{"formula": "Co diffusion along the coincidence interface of Ru(0001) with Si-terminated 3C-SiC(111)", "case": "4:3 surface unit cells, twist angle 30°, in-plane strain in SiC of 1.4% and 1.4%", "xc": "DFT-r2SCAN", "remark": "this method missed its lab check; an idealized interface", "energy of the substitutional Co above the most stable state of Co there [eV]": 0.00, "energy of the pair of substitutional Co and a vacancy on Ru sites above the most stable state of Co there [eV]": 1.81, "energy of the Co interstitial or interstitialcy above the most stable state of Co there [eV]": 2.03}